Calculated properties

strontium bismuth oxide (Sr6Bi3O) (Cmc21) by r2SCAN+rVV10 => bandwidth of hyperbolic dispersion 0.00 eV, CIELAB chroma 4, L* value 64, a* -2, b* value -3, minimum plasma energy over polarizations 1.05 eV
scandium phosphide (Sc7P3) (P63mc) by r2SCAN+rVV10 => bandwidth of hyperbolic dispersion 0.00 eV, CIELAB chroma 17, L* value 71, a* 6, b* value 16, minimum plasma energy over polarizations 0.93 eV